Computed values

- aqueous [Pt(C2H8N2)2]²⁺, square planar, singlet, ligand bound by 4 amine N; ligand, in any protonation state: ethylenediamine: B3LYP-D4/C-PCM with no outer waters Pt-N(amino) bond length 2.073 Å